Simulation summary

Crystal, Space group, System, Theory, Remark, Quadrupolar coupling constant of ⁹¹Zr [MHz], Atomic spin population (Voronoi partitioning) [electrons]
monoclinic ZrO2, P21/c, "C on O's site next to F on O's site, charge 0, spin 1/2, on the O site with 4 Zr at a mean 2.21 Å and the O site with 3 Zr at a mean 2.09 Å, about C1 symmetry, nucleus: Zr with 6 O at 2.08 to 2.26 Å and 1 C at 2.27 Å, 2.27 Å from the atom with the most spin", r2SCAN on HSE06 geometries, this charge is never the stable one, -22.7, 0.030